First-principles data

[DFT-HSE06] quartz (SiO2) (P3_221), copper on the silicon site, charge -1, spin 1, about C2 symmetry, nucleus: O with 1 Si at 1.59 Å and 1 Cu at 1.82 Å, 1.82 Å from the atom with the most spin, mean of 2 alike: net p spin on the atom (in its PAW sphere) = 0.202 electrons